[r2SCAN] amorphous gallium zinc oxide with an atomic Ga:Zn ratio of 2:1, O atom (of a hydroxyl; neighbours Ga at 1.92 Å (which has 4 O), Zn at 2.01 Å (4 O), Zn at 2.18 Å (4 O); H at 0.985 Å; 0.98 Å from the defect) at interstitial H (charge +1; as a hydroxyl; nearest metals Ga at 2.4 Å, Zn at 2.5 Å, Ga at 2.7 Å, Ga at 2.8 Å and Zn at 2.8 Å) (remark: not checked against measurements; a learned potential made the glass; without the cell's charged background, about 0.2 eV higher per unit of positive charge; with the core hole its sign may differ): initial-state O 1s binding-energy shift (relative to its element's mean in the defect-free film) = 1.24 eV, initial-state O 1s binding-energy shift (relative to the same atom without the defect) = 2.06 eV
[r2SCAN] amorphous indium gallium zinc oxide with an atomic ratio of In:Ga:Zn = 1:3:2, Zn atom (bonded to 5 O; to 4 O without the defect; 2.75 Å from the defect) at interstitial H (charge +1; as a hydroxyl; nearest metals Zn at 2.4 Å, Zn at 2.5 Å, In at 2.6 Å, Zn at 2.7 Å and Zn at 3.0 Å) (remark: not checked against measurements; a learned potential made the glass; without the cell's charged background, about 0.2 eV higher per unit of positive charge; with the core hole its sign may differ): initial-state Zn 1s binding-energy shift (relative to its element's mean in the defect-free film) = -0.13 eV, initial-state Zn 1s binding-energy shift (relative to the same atom without the defect) = 0.25 eV
[LDA on r2SCAN geometries] ruthenium monoaluminide (Pm-3m), slip by 1/2[1-11] on the (110) plane, in-plane biaxial strain of −2% (negative = compressive) (remark: not checked against measurements): unstable stacking fault energy (also relaxed sideways) = 1020 mJ/m²
[r2SCAN with half a core hole] amorphous indium gallium zinc oxide with an atomic ratio of In:Ga:Zn = 2:1:2, O atom (neighbours Zn at 1.96 Å (which has 4 O), In at 2.08 Å (5 O), In at 2.09 Å (6 O); 3.01 Å from the defect) at an O vacancy (charge 0; the missing O was bonded to 1 In and 2 Ga; nearest metals Ga at 1.6 Å, Ga at 1.6 Å, In at 2.7 Å, Ga at 3.2 Å and Zn at 3.3 Å), convolved with a 1 eV broadening function, energies calibrated on the observed peak of ZnO (remark: not checked against measurements; a learned potential made the glass): peak cross-section of the O K-edge absorption (1st of 2 peaks) = 0.83 Mb, peak cross-section of the O K-edge absorption (2nd of 2 peaks) = 1.03 Mb
[RPBE//rev-vdW-DF2] the reaction cyclo[C(CH3)(SiI3)CHCHCHCH]* → cyclo[C(CH3)(SiI2)CHCHCHCH]* + I* on Sc/Si-terminated ScSi(010) (axes c < a < b) (remark: it probably has a faster way to split; no saddle, as the path falls straight to the products; a reactant or product has no intact minimum): energy of the proposed path's top relative to the gas-phase reactant = -1.48 eV
[r2SCAN+rVV10 with PBEsol's Born charges and ε∞] TiO2:Al,H (rutile, 2 Al_Ti + 2 H_i in 8 f.u.), lowest-energy ordering found, stress-free lattice, symmetry P1, ideal rutile axes chosen so that a ≤ b, single domain, mechanically clamped response at 0 K (remark: this method missed its lab check; undoped rutile TiO2 comes out much too soft): permittivity between fields of ±1 MV/cm (along c) = 69.9, polarization induced by 1 MV/cm (along c, in the stiffer sense) = 5.98 μC/cm², energy density stored at 1 MV/cm (along c, in the stiffer sense) = 2.92 J/cm³, polarization induced by 1 MV/cm (along c, in the softer sense) = 6.22 μC/cm², energy density stored at 1 MV/cm (along c, in the softer sense) = 3.09 J/cm³
[rev-vdW-DF2] (0001)-oriented α-Al2O3 with a hydroxylated surface (15.3 bridging OH sites/nm²), band of the symmetric C-H stretch of CH3 bonded to O (one mode per cell) at the reacting site after the step O-H* + Hf(MeCp)2Me(OMe) → O-Hf(MeCp)2(OMe)* + CH4, slab model with a cell area of 1.4 nm² (remark: the product may have lower forms): mean length of the stretching bonds = 1.111 Å
[DD-PBE0] N_O defect in amorphous InGaZnO4 with a low mass density of 5.53 g cm⁻³, O site, original bond lengths 1.85 Å (Ga), 1.87 Å (Zn), 1.97 Å (Zn) (remark: a learned potential made the glass; not checked against measurements, and a related check on crystals missed; a single hole may be bound too weakly; one site in one model): effective correlation energy U = 1.07 eV
[transition-state theory on ωB97M-V//r2SCAN+rVV10] dimerized Si(100)-(2×1) surface saturated with one H atom per dimer atom, reaction Hf(NEtMe)4 → Hf(NEtMe)3* + NEtMe* (opening one of the surface's Si-Si bonds; Hf(NEtMe)4 = tetrakis(ethylmethylamido)hafnium), supercell area 1.18 nm², p_gas = 10 Pa (remark: r2SCAN+rVV10 missed its lab check on sticking probabilities; crowded by its periodic images; with estimated vibrations): log10 of the rate constant of the reaction from the adsorbed state in s⁻¹ (250 °C) = 0.2
[HSE06 ΔSCF on r2SCAN geometries] amorphous indium gallium oxide with an atomic In:Ga ratio of 3:1, metal with a share of the trapped electrons at interstitial H (charge -1; with two electrons trapped on metals) (remark: not checked against measurements; a learned potential made the glass; without the cell's charged background, about 0.2 eV higher per unit of positive charge; some sites may ionize in a larger cell; some sites include a lasting rearrangement of the glass; most sites are probably less stable than at charge +1): core-level Ga 2p binding-energy shift (relative to its element's mean in the defect-free film, mean over 4 sites where that is Ga) = -0.31 eV, core-level Ga 2p binding-energy shift (relative to its element's mean in the defect-free film, lowest of 4 sites where that is Ga) = -0.73 eV, core-level Ga 2p binding-energy shift (relative to its element's mean in the defect-free film, highest of 4 sites where that is Ga) = -0.16 eV
[rev-vdW-DF2] surface decomposition of AlH(CH3)2I* to Al(CH3)2I* + H* on the Al termination of Al3Ta(110) (remark: the saddle is mainly another motion than the bond's breaking): Al-H distance in the transition state (breaking bond) = 2.60 Å, magnitude of the transition state's imaginary frequency (rigid slab) = 17 cm-1, net Bader charge on the adsorbate in the transition state = -1.58 e, zero-point correction to the forward barrier = 0.00 eV
[ωB97M(2) with measured sublimation enthalpies] reaction Mo(CH2CHCHCH2)3(g) + 2 H2(g) → Mo(s) + CH2CHCHCH2(g) + 4 C2H4(g) (remark: the same calculation in ωB97M-V missed its lab check): reaction enthalpy at 298 K = 0.01 eV
[PBEsol ΔSCF on r2SCAN geometries] β-trisilicon tetranitride (P6_3/m), Ir_{Si}, charge +1, atom: Ir with 4 N at 1.84 to 1.98 Å, part of the defect (remark: such values missed their lab check, which had only other elements; the frozen core may make Ir's shifts too large; less sure, as charge may have moved towards the hole): core-level Ir 4f binding-energy shift (relative to interstitial Ir at charge -3) = 6.70 eV
[rev-vdW-DF2] reaction Ni(Me-amd)2(g) + 3 SiH2Cl2(g) → NiSi(s) + 2 CH3NC(CH3)NCH2(g) + 2 SiHCl3(g) + 3 H2(g), Me-amd: N,N'-dimethylacetamidinate (remark: this method missed its lab check, putting depositions too far uphill): electronic reaction energy = 0.56 eV, reaction free energy with each gas at 1 bar (200 °C) = -1.56 eV, reaction free energy with each gas at 1 bar (300 °C) = -1.92 eV, reaction free energy with each gas at 1 bar (400 °C) = -2.29 eV
[r2SCAN+rVV10] polar orthorhombic (Pca21) ZrO2 with Al on 12.5% of the cation sites, Si on 6.25% of the cation sites and compensating vacancies on 3.12% of the O sites, stress-free, one quasi-random Zr26Al4Si2O62 cell (remark: the polar phase is strongly distorted): volume per cation site = 33.10 Å³, mean polar displacement of the anions from their fluorite sites = 0.157 Å
[r2SCAN ΔSCF] amorphous indium gallium zinc oxide with an atomic ratio of In:Ga:Zn = 2:1:1, Zn atom (with a share of the trapped electrons; neighbours O at 1.93, 2.01 and 2.22 Å; nearest metal Ga at 2.37 Å; 4.56 Å from the defect) at an O vacancy holding one H (charge -1; as H on metal; the missing O was bonded to 3 In and 1 Ga; nearest metals In at 1.8 Å, In at 2.4 Å, Ga at 2.6 Å, In at 3.5 Å and In at 3.6 Å) (remark: not checked against measurements; a learned potential made the glass; it may ionize in a larger cell; metals trap two of the electrons, and in HSE06 such forms are almost never as stable as charge +1; includes a lasting rearrangement of the glass; without the cell's charged background, about 0.2 eV higher per unit of positive charge): core-level Zn 2p binding-energy shift (relative to its element's mean in the defect-free film) = -0.23 eV
[HSE06] zinc-blende GeSi (F-43m), Y on Si's site, with the pure elements as reservoirs (remark: a hybrid suits this metal reservoir poorly; not checked against measurements): formation energy with Fermi level in mid gap = 1.77 eV, most stable charge with Fermi level in mid gap = -1 e, formation energy with Fermi level at valence band top (charge -1) = 2.31 eV
[harmonic transition-state theory on r2SCAN+rVV10//rev-vdW-DF2] decomposition of the PF adsorbate to F and P adatoms on mixed Co/Si-terminated CoSi(100) (remark: the same calculation in rev-vdW-DF2 missed its lab check on barriers; the slab's lower magnetic state isn't used): log10 of the forward rate constant in s⁻¹ (200 °C) = 10.2, log10 of the forward rate constant in s⁻¹ (300 °C) = 10.6, log10 of the forward rate constant in s⁻¹ (400 °C) = 10.9, log10 of the backward rate constant in s⁻¹ (300 °C, per site at unit coverages) = -0.2
[r2SCAN+rVV10] bare (0001)-oriented ruthenium surface, N atom (in C2H6N; bonded to 2 C, and to 2 Ru of the surface; one of 2 alike) of the adsorbed product of the step Ti(NMe2)3* → Ti(NMe2)2* + NMe2* (earlier: Ti(NMe2)4 dissociates at its bond to NMe2), at a coverage of 0.99/nm² (remark: the product may have lower forms): bond length N-C = 1.46 Å, shortest bond length N-Ru (to the surface) = 2.12 Å, longest bond length N-Ru (to the surface) = 2.15 Å, height above the adsorbate-free surface's top heavy atom = 1.8 Å
[LAK on r2SCAN geometries] P63mc 4H-SiC with 1.56% substitution of C by Sb (7.6×10²⁰ cm⁻³), r2SCAN cell dimensions of the dopant-free crystal, periodic neutral dopants, h site 4-fold coordinated by Si, local point group 3m, spin-orbit effects excluded (remark: not checked against measurements; another form is close in energy, and other methods may prefer it): shift of the conduction band edge on doping (aligned at the host's cores) = -0.121 eV, spectral weight kept by the conduction band edge = 88 %, share of the conduction band edge on Sb = 2.9 %
[r2SCAN + transition-state theory with a kT/h prefactor] O vacancy near the interface of SiO2 on Si0.75Ge0.25(001) at the in-plane lattice constant of Si, 0.9 Å into the Si0.75Ge0.25 from interface 1, total charge 0, reaction: Si-Si + HF → Si-F + H-Si (remark: one path at one site in one model; the reactants have a lower arrangement; not checked against measurements): log10 of the zero-point-corrected forward rate per second (at 125 °C) = 4.2, log10 of the zero-point-corrected forward rate per second (at 400 °C) = 8.0
[PBEsol] titanium disilicide (Fddd), Ge randomly substituted for Si, 18% of Si sites, equivalent to 11.9 per 100 total lattice sites: shortest distance from Ge to the nearest Ge = 2.58 Å, shortest distance from Ge to the nearest Ti = 2.54 Å, shortest distance from Ge to the nearest Si = 2.53 Å, shortest distance from Ti to the nearest Ti = 3.15 Å, shortest distance from Ti to the nearest Si = 2.52 Å, shortest distance from Si to the nearest Si = 2.47 Å
[CCSD(T)//PBE0-D3(BJ)] gas-phase reaction MoO2Cl2(py) → MoO2Cl2 + pyridine, py: pyridine: bond dissociation enthalpy at 298 K = 81.6 kJ/mol
[scalar-relativistic ωB97M-V] an isolated pair of neutral Cr and Pd atoms, lowest electronic state found, spin-unrestricted (remark: unlike r2SCAN's): net number of unpaired spins (1.4 Å apart) = 2
[B2GP-PLYP-D3(BJ)//ωB97X-D3(BJ)] the gas-phase dissociative electron attachment e⁻ + AlH3(CO) → AlH2(CO) + H⁻ (remark: not checked against measurements): thermochemical threshold energy at 0 K = 2.64 eV
[r2SCAN] O-site N in amorphous Ga-Zn mixed oxide ([Ga]:[Zn] = 1:5), avg. over sites (remark: a learned potential made the glass; not checked against measurements, and a related check on crystals missed): reaction energy of filling the O vacancy (negative if favourable) (from ½N2, charge 0 when empty and -1 when filled, Fermi level at the conduction band minimum) = 0.34 eV, reaction energy of filling the O vacancy (negative if favourable) (from ½N2, charge +2 when empty and -1 when filled, Fermi level at the conduction band minimum) = -0.02 eV
[r2SCAN+rVV10 on rev-vdW-DF2 geometries] bare (0001)-oriented cobalt surface, ordered monolayer of the amine C8H19N (R-NH2 → RNH2*, R = octyl) (remark: not checked against measurements; a small difference, which magnifies errors): reaction energy per added molecule (on going from 3.81 to 4.76 per nm², negative if favourable) = -0.9 eV, reaction energy per added molecule (on going from 4.76 to 5.44 per nm², negative if favourable) = -0.9 eV
[r2SCAN on r2SCAN+rVV10 geometries] m-HfO2 (011) slab in vacuum (P21/c, 8 cation layers), with 3 adsorbed H2O per face in a 37 Å² surface unit cell (remark: the same calculation in r2SCAN+rVV10 missed its lab check): surface energy (mean of both faces, relative to the crystal and free H2O at 0 K) = -0.23 J/m2, energy change from the bare film (per H2O taken up, negative if favorable) = -1.540 eV
[optB88-vdW//r2SCAN+rVV10] bare W(110), reaction Hf(MeCp)2Me(OMe) → C14H19HfO* + H* (by C-H scission; Hf(MeCp)2Me(OMe) = methoxo(methyl)bis(methylcyclopentadienyl)hafnium) at a full inhibitor layer of acetic acid (bound by AcOH → C2H3O2* + ½ H2; 7.4 per nm²), 1.48 nm² cell (remark: not checked against measurements; from a constrained structure, not a true saddle; its electronic state is in doubt; the inhibitors move aside, over an unknown barrier): activation barrier (from the adsorbed state) = 5.05 eV
[r2SCAN on r2SCAN+rVV10 geometries] a free-standing (101) film of 6 cation layers cut from rutile (P42/mnm) SnO2, with 1 × (O added as a peroxide) on each face per 27 Å² cell (remark: not checked against measurements): surface energy (mean of both faces, relative to the crystal and free O2 at 0 K) = 2.21 J/m2, energy relative to the bulk rutile (P42/mnm) phase and free O2 at 0 K = 626.2 meV per cation, energy change from the bare film (per O added as a peroxide, taking up O2, negative if favorable) = 0.833 eV, magnitude of the difference between its faces' vacuum levels = 0.00 eV
[DD-RSH-CAM] polar orthorhombic zirconium(IV) oxide, Ba_{Zr}: emission width at 300 K (electron capture at charge -1) = 0.84 eV
[rev-vdW-DF2] an adlayer of CH2CHCH2 on Si-terminated CoSi2(111), 1.12 nm² cell (remark: the surface itself rearranges; the thin slab's top layer has slid): work function (8.1 per nm²) = 4.28 eV, mean Bader charge per adsorbate (8.1 per nm²) = -0.62 e